Simulation summary

formula, symmetry, system, method, remark, result, experiment
K2TiBr4I2, C2/m, -, r²SCAN, -, mean atomic volume 35.0 Å³/atom, -
HP2-SiS2, -, "substitutional Na on the Si site (NaSi) (site 3 of 3), 1 in 12", r²SCAN, -, net spin magnetic moment per cell 1 μ_B; largest atomic spin magnetic moment 0.272 μ_B, -
CdZn3SeTe3, Cm, -, PBEsol+D3, -, theoretical energy band gap 0.77 eV, -
TiSn2S6, P-31m, "sheet, 1 layer", HSE06+D3, -, electron affinity 5.94 eV, -
KLiZnTe2, I-4m2, "(100) surface, 8.7 Å film", r²SCAN+D3(BJ)-ATM, -, electron affinity 2.99 eV, -
PbCd3S4, Cm, -, N12, -, harmonic average of the effective mass of holes over crystal directions 0.989 m_e; G_VRH 11.28 GPa; Young's modulus (Voigt–Reuss–Hill average) 30.51 GPa; Poisson's ratio νH in the Hill approximation 0.352; longitudinal sound velocity vl (polycrystalline) 3.026 km s⁻¹; isotropic aggregate VS 1.445 km s⁻¹, -
Sr3Mg2Au4Ga2, P-3m1, "neutral Sr-site vacancy (VSr) (next to 6 Au and 6 Ga), 44-atom cell, from the pure elements", r²SCAN, -, formation enthalpy 3.17 eV, -
ScTaRuIr, F-43m, "neutral Sc-site vacancy (VSc), 32-atom cell", HSE, -, D(E) averaged from about 0.4 eV below to about 0.4 eV above EF 0.584 states/eV per atom, -
tetragonal WO3, P4/ncc, "substitutional Bi on the W site (BiW), 1 in 8", WC, doubtful: it includes the strain energy of another functional's geometry, substitutional energy 8.09 eV, -
MgLaSi2, I41/amd, "substitutional Zr on the La site (ZrLa), 1 in 8", GGA-PBEsol, -, length of lattice vector a 4.238 Å; cell parameter along the c axis 36.64 Å; mean dopant-site bond length (CN = 14) 3.283 Å; volume change per atom -2.041 %, -
PbRuTeO6, P312, -, HSE, -, largest atomic spin magnetic moment 1.536 μ_B, -
YZnPS, R-3m, -, r²SCAN+D3(BJ)-ATM, -, theoretical minimum direct energy gap 1.456 eV, -
quadruple perovskite LaFe4Cu3O12, -, "neutral O-site vacancy (VO), 40-atom cell", r²SCAN, doubtful, average outward movement of the atoms coordinating the defect site 0.106 Å; largest displacement of a host atom 0.174 Å, -
CdHg3ZnTe5, Imm2, "(100) face, 9.1 Å film", HSE, -, theoretical minimum direct energy gap 1.450 eV, -
BiTe2, C2/m, "sheet, 3 layers", HSE06+D3(BJ), -, IP 4.74 eV, -
Ru3Co5Si8, R3, "neutral Ru on the Co site (RuCo) (next to 7 Si), 32-atom cell", PBEsol+DMFT, -, max. long-lived d moment (PM state) 0.313 μ_B; largest instantaneous d-shell moment m_inst 1.401 μ_B, -
SiO2, C2/m, "substitutional Ga on the Si site (GaSi) (site 2 of 3), 1 in 12", DSH, -, theoretical width of the largest electronic gap close to EF 6.013 eV; theoretical E_gap (HOMO-LUMO) 4.625 eV; net spin magnetic moment per cell 1 μ_B; largest atomic spin magnetic moment 0.735 μ_B, undoped SiO2 (phase not stated): band gap 9.0 eV (300 K)
InGa3TeSe3, Cm, "sheet, 2 layers", r²SCAN+D4, -, harmonic average of the effective mass of holes over crystal directions 0.255 m_e, -
Zr2FeAl3, R-3m, "substitutional Ta on the Zr site (TaZr), 1 in 8", r²SCAN, -, length of lattice vector a 5.247 Å; cell parameter along the c axis 12.61 Å; mean dopant-site bond length (CN = 16) 3.063 Å; volume change per atom -1.671 %, -
CoAl, P3m1, -, r²SCAN, -, mean atomic volume 12.6 Å³/atom, -
Na2ScO6I, R-3, "substitutional Br on the I site (BrI), 1 in 4", AM05, doubtful: it includes the strain energy of another functional's geometry, substitutional energy 3.44 eV, -
HfSeH2, R-3m, "sheet, 1 layer", r²SCAN+D3(BJ), -, formation energy -0.83 eV/atom, -
AlCu, -, "(010) film, about 8 Å thick (on the ordered crystal's own axes), with Ti for the outermost Al", HSE, -, work function Φ 4.56 eV, -
Ta2Sn3S2Se8, P3m1, -, r²SCAN+SOC, -, D(E) averaged from about 0.4 eV below to about 0.4 eV above EF 0.301 states/eV per atom, -
Ag12In3Au, Fmm2, -, HSE, -, D(E) averaged from about 0.4 eV below to about 0.4 eV above EF 0.248 states/eV per atom, -
CuZnP2O7, C2, "neutral P-site vacancy (VP), 33-atom cell", GGA-PBEsol, -, net spin magnetic moment per cell 5.997 μ_B; largest atomic spin magnetic moment 1.295 μ_B, -
alpha-CuGaO2, -, "substitutional Zr on the Cu site (ZrCu), 14.3% Zr", M06, "doubtful: differences from other cells or methods may come from unequal k-meshes, smearings or other settings", largest atomic spin magnetic moment 0.549 μ_B, -
Hf2Sn2S5Se3, P3m1, "substitutional Cl on the S site (ClS) (site 4 of 5), 1 in 15", r²SCAN+D3(BJ), -, length of lattice vector a 3.707 Å; cell parameter along the c axis 24.16 Å; mean dopant-site bond length (CN = 3) 2.769 Å; volume change per atom 0.771 %, -
MgVN2, R-3m, "(11-20) face, 4.3 Å film", r²SCAN+D3(BJ)-ATM, -, largest atomic spin magnetic moment 0.701 μ_B, -
Ca3Ag2F8, P2/m, "(100) face, 20.0 Å film", GGA-PBEsol, -, IP 5.52 eV, -
PtCuAl6, Pmmm, "Au substituting for Pt, 16.7% Au", OFR2, -, D(E) averaged from about 0.4 eV below to about 0.4 eV above EF 0.337 states/eV per atom, -
Au2AgTe4, C2/c, "neutral Au on the Ag site (AuAg), 28-atom cell", r²SCAN, -, average outward movement of the atoms coordinating the defect site -0.090 Å; largest displacement of a host atom 0.092 Å, -